PbVF6 (space group Fm-3m) | r2SCAN+U | calculated density 3.90 g/cm³ | energy above the lowest-energy combination of other phases 20 meV atom⁻¹
NiO(OH) (nickel(III) oxyhydroxide) (space group C2/c) | DFT-r2SCAN | atomic volume 8.4 Å^3/atom
Lu2O3 (lutetium(III) oxide) (space group R-3c) | DFT-HSE06 | enthalpy of formation -3.63 eV atom⁻¹ [observed: Lu2O3 (Ia-3): formation enthalpy = -1880 kJ/mol]
BaLaScO4 (space group Cmcm) | DFT-HSE06 | computed E_gap 4.74 eV